MgCp2 adsorbed on amorphous Al2O3 with 7.2 F per nm², molecularly adsorbed at 0.90 per nm² | ωB97M-V//r²SCAN+rVV10 (remark: not checked against measurements; partly dissociated, with a bond stretched by over 18%; one small patch, and a learned potential made the glass; the surface is metastable, as it has a lower form; a bond of the surface opens) | adsorption energy, negative when adsorption is favourable: -1.83 eV
Al(iPr-amd)(CH3)2* on Ni2Al3(10-11), Al termination, iPr-amd: N,N'-diisopropylacetamidinate | RPBE//rev-vdW-DF2 (remark: the same calculation in rev-vdW-DF2 missed its lab check; some starts fell apart, so it may be short-lived) | surface binding energy of the adsorbate, Eb (negative if bound): 0.59 eV | ΔE_form (ref. Al(s), CH4(g), NH3(g), H2(g)): 9.20 eV
N2 adsorbed on NH-precovered Rh(211) with 9.4 NH per nm², surface cell area 1.07 nm² | rev-vdW-DF2 (remark: this method missed its lab check on clean surfaces) | surface binding energy of the adsorbate, Eb (negative if bound): -0.27 eV | shift in adsorption energy vs. the clean surface (positive if weaker): 0.56 eV
CF2 adsorbed on hydroxylated monoclinic ZrO2(-111), with 2.3 terminal OH, 2.3 bridging OH and 2.3 H2O per nm², coverage 0.75 per nm², intact | HSE06-D3//r²SCAN+rVV10 (remark: not checked against measurements; at best metastable, as a reacted form is lower in r2SCAN+rVV10; a bond of the surface opens) | adsorption energy, negative when adsorption is favourable: -1.77 eV
XeF2/Si(111):Cl, with each top-layer Si bonded to a single Cl, molecularly adsorbed at 0.87 per nm² | rev-vdW-DF2//r²SCAN+rVV10 (remark: not checked against measurements; at best metastable, as a reacted form is lower in r2SCAN+rVV10) | adsorption energy, negative when adsorption is favourable: -0.18 eV
Al(CH3)3 on F-precovered (17.5 nm⁻²) Al-terminated γ-TiAl(110), surface cell area 1.37 nm² | rev-vdW-DF2 (remark: this method missed its lab check on clean surfaces; the surface itself rearranges; an adsorbed state may be short-lived; the layer has a lower arrangement that the search missed; the search may have missed a lower arrangement of the layer; may include a further rebuilding of the surface) | surface binding energy of the adsorbate, Eb (negative if bound): -0.79 eV
CH3 adsorbed on (110)-oriented, Al/Rh-terminated RhAl after prior adsorption of 3.0 PF3 per nm², surface cell area 1.01 nm² | rev-vdW-DF2 (remark: this method missed its lab check on clean surfaces) | surface binding energy of the adsorbate, Eb (negative if bound): -1.94 eV | shift in adsorption energy vs. the clean surface (positive if weaker): -0.02 eV
C2H4 adsorbed on Al/Cu-terminated η2-CuAl(001) (axes b < c < a) | r²SCAN+rVV10//rev-vdW-DF2 (remark: the same calculation in rev-vdW-DF2 missed its lab check) | surface binding energy of the adsorbate, Eb (negative if bound): -1.38 eV | reaction energy of formation from gaseous CH4 and gaseous H2: 1.24 eV
CF4 adsorbed on hydroxylated monoclinic HfO2(001) with 7.6 × 10¹⁴ bridging OH per cm², molecularly adsorbed at 0.95 per nm² | rev-vdW-DF2//r²SCAN+rVV10 (remark: not checked against measurements) | adsorption energy, negative when adsorption is favourable: -0.20 eV
RuCl2(CO)3 adsorbed on Ru(0001) with an Cl precoverage of 3.9 nm⁻², surface cell area 1.02 nm² | r²SCAN+rVV10//rev-vdW-DF2 (remark: the same calculation in rev-vdW-DF2 missed its lab check on clean surfaces; the layer rearranges into a higher form than its reference, and a lower one may exist) | surface binding energy of the adsorbate, Eb (negative if bound): -4.49 eV
MoO2Cl2/GaSb(110), clean surface, molecularly adsorbed at 0.63 per nm² | r²SCAN+rVV10 (remark: this method missed its lab check) | adsorption energy, negative when adsorption is favourable: -1.30 eV
otherwise bare ZrN(100) slab with adsorbed methanol, molecularly adsorbed at 0.73 per nm² | vdW-DF2 (remark: the same calculation in r2SCAN+rVV10 missed its lab check; the program warned about an electronic state) | adsorption energy, negative when adsorption is favourable: -0.82 eV
Co(acac)3 adsorbed on Si-terminated CoSi2(111) precovered with 2.0 acac per nm², 1.49 nm² cell, acac: acetylacetonate | optB88-vdW//rev-vdW-DF2 (remark: the same calculation in rev-vdW-DF2 missed its lab check on clean surfaces) | surface binding energy of the adsorbate, Eb (negative if bound): -1.30 eV
SiH4 on Si-terminated tetragonal MoSi2(112) in the presence of preadsorbed iodine (5.6 × 10¹⁴ atoms/cm²), surface cell area 1.24 nm² | optB88-vdW//rev-vdW-DF2 (remark: the same calculation in rev-vdW-DF2 missed its lab check on clean surfaces; the surface itself rearranges; the search may have missed a lower arrangement of the layer) | surface binding energy of the adsorbate, Eb (negative if bound): -0.30 eV | shift in adsorption energy vs. the clean surface (positive if weaker): -0.03 eV
SiH2I2 on the bare (10-10) surface of wurtzite ZnO, molecularly adsorbed at 0.75 per nm² | ωB97M-V//r²SCAN+rVV10 (remark: not checked against measurements; at best metastable, as a reacted form is lower in r2SCAN+rVV10) | adsorption energy, negative when adsorption is favourable: -1.07 eV
CuCl adsorbate on the Al termination of θ-CuAl2(001) with an existing copper adlayer of 5.5 atoms nm⁻², surface cell area 1.46 nm² | RPBE//rev-vdW-DF2 (remark: the same calculation in rev-vdW-DF2 missed its lab check on clean surfaces; an adsorbed state may be short-lived; the layer has a lower arrangement that the search missed) | surface binding energy of the adsorbate, Eb (negative if bound): -3.01 eV
Zr(NEtMe)4 adsorbed on GaN(0001), with OH on three in four of the top Ga atoms and H2O on the rest, molecularly adsorbed at 0.95 per nm² | HSE06-D3//r²SCAN+rVV10 (remark: not checked against measurements; the slab has an unscreened polarization field; the surface is metastable, as it has a lower form; at best metastable, as a reacted form is lower in r2SCAN+rVV10) | adsorption energy, negative when adsorption is favourable: -1.01 eV
adsorbed triethylgallium on an adsorbate-free Ni(111) surface, molecularly adsorbed at 1.20 per nm² | r²SCAN+rVV10 (remark: this method missed its lab check; at best metastable, as a reacted form is lower in r2SCAN+rVV10) | adsorption energy, negative when adsorption is favourable: -1.74 eV
Ir(100) with adsorbed CH3 | r²SCAN+rVV10//rev-vdW-DF2 (remark: the same calculation in rev-vdW-DF2 missed its lab check) | surface binding energy of the adsorbate, Eb (negative if bound): -2.38 eV | reaction energy of formation from gaseous CH4 and gaseous H2: -0.03 eV
TaCl5 adsorbed on bare Cu(100), coverage 0.99 per nm², intact | rev-vdW-DF2 (remark: the same calculation in r2SCAN+rVV10 missed its lab check) | adsorption energy, negative when adsorption is favourable: -1.61 eV
InMe3 adsorbed on α-quartz SiO2(10-10) with 7.6 vicinal silanols per nm², molecularly adsorbed at 0.76 per nm² | HSE06-D3//r²SCAN+rVV10 (remark: the same calculation in r2SCAN+rVV10 missed its lab check) | adsorption energy, negative when adsorption is favourable: -0.81 eV
HCl adsorbed on a silicon-terminated NbSi2(10-12) slab precovered with 13.7 fluorine atoms per nm², surface cell area 1.53 nm² | r²SCAN+rVV10//rev-vdW-DF2 (remark: the same calculation in rev-vdW-DF2 missed its lab check on clean surfaces; the surface itself rearranges; may include a further rebuilding of the surface) | surface binding energy of the adsorbate, Eb (negative if bound): -0.31 eV | shift in adsorption energy vs. the clean surface (positive if weaker): -0.08 eV
Zr(NMe2)4 adsorbed on 4H-SiC(0001), with one H on each top Si atom, molecularly adsorbed at 1.02 per nm² | HSE06-D3//r²SCAN+rVV10 (remark: not checked against measurements) | adsorption energy, negative when adsorption is favourable: -0.84 eV
MoO2(acac)2 adsorbed on Mo(110) precovered with 1.1 acac per nm², 1.75 nm² cell, acac: acetylacetonate | optB88-vdW//rev-vdW-DF2 (remark: the same calculation in rev-vdW-DF2 missed its lab check on clean surfaces; the program warned about an electronic state; the search may have missed a lower arrangement of the layer) | surface binding energy of the adsorbate, Eb (negative if bound): -6.22 eV